Computed values

O6Si2Ti in P-31m, trigonal by WC -> volume 8.7 Å³ per atom